Simulation summary

Calculations on Ca3ZnAg2 (space group P4/mmm) with DFT-LDA yield an E_f of -0.28 eV per atom. Calculations on Ca3Hf2ZrN6 (space group C2/m) with DFT (PBEsol) yield an E_f of -1.69 eV per atom. Calculations on Pt6CuSb (space group Fm-3m) with DFT-LDA yield an E_f of -0.15 eV per atom. Calculations on RuPdNi2Si8 (space group P4/mmm) with DFT (PBEsol) yield an E_f of -0.42 eV per atom. Calculations on ZrIr2 (space group Cmmm) with vdW-DF-C09 (remark: doubtful: it includes the strain energy of another functional's geometry) yield an E_f of -0.82 eV per atom. Calculations on SrCdSi (space group P63/mmc) with r2SCAN meta-GGA yield an E_f of -0.44 eV per atom. With PET-OMat-S (machine-learned potential), we obtain for AlBiS2 (space group P2/c) an E_f of -0.74 eV per atom. With vdW-DF-cx, we obtain for PbLaS2F (space group P4/nmm) an E_f of -2.05 eV per atom.